DFT results

AgZnInSe3(106) slab [I-42d] | r2SCAN+rVV10 | γ_surf 0.52 J m-2
RuO2(210) slab [P42/mnm] | DFT-r2SCAN | γ_surf 1.60 J m-2
HgZnTeS [R3m], (01-15) surface | r2SCAN+rVV10 | γ_surf 0.47 J m-2
Zr3O3N2(110) slab [Cmcm] | r2SCAN+rVV10 | γ_surf 1.33 J m-2
Li3CuS2(122) slab [Ibam] | r2SCAN+rVV10 | γ_surf 0.65 J m-2
ZrFe3(10-11) slab [R-3m] | DFT-r2SCAN | γ_surf 2.40 J m-2
Hf2SnP(10-11) slab [P63/mmc] | DFT-r2SCAN | γ_surf 1.32 J m-2
MnGe2Se4 [R-3m], (0001) surface | DFT-r2SCAN | γ_surf 0.05 J m-2
Al2Te2O5(TeO3)2 [P1], (010) surface | DFT-r2SCAN (remark: may be polar) | γ_surf 0.50 J m-2
Ca5Hg3(112) slab [I4/mcm] | DFT-r2SCAN | γ_surf 0.60 J m-2
LaPd3H6 [R3], (10-11) surface | r2SCAN+rVV10 | γ_surf 0.91 J m-2
Ti2NbBi(100) slab [P42/mmc] | DFT (LDA) | γ_surf 1.73 J m-2
chalcopyrite CdGeP2 [I-42d], (102) surface | DFT-r2SCAN | γ_surf 0.74 J m-2
NaRh6As4(20-21) slab [P-6m2] | DFT-r2SCAN | γ_surf 1.26 J m-2
Cs2CrO4(210) slab [Pnma], non-spin-polarized | DFT-r2SCAN | γ_surf 0.25 J m-2
DyNiZn [P-62m], (20-21) surface, no spin | DFT-r2SCAN | γ_surf 1.36 J m-2
Mn2(PO4)F(110) slab [C2/c] | r2SCAN+U | γ_surf 0.77 J m-2
LaMnInO5 [Pbam], (201) surface | r2SCAN+U | γ_surf 1.13 J m-2
ScAuGe(20-23) slab [P63mc] | DFT-r2SCAN | γ_surf 1.35 J m-2
PdS2Cl6(110) slab [P-1] | r2SCAN+rVV10 | γ_surf 0.19 J m-2
BaCu4As2(11-20) slab [R-3m] | r2SCAN+rVV10 | γ_surf 0.90 J m-2
Gd2InSbO7(101) slab [Imma] | DFT-r2SCAN | γ_surf 1.39 J m-2
Rb12Au6O(12-32) slab [R-3] | r2SCAN+rVV10 | γ_surf 0.21 J m-2
SrSc2O2(001) slab [I4/mmm] | DFT-PBEsol | γ_surf 0.67 J m-2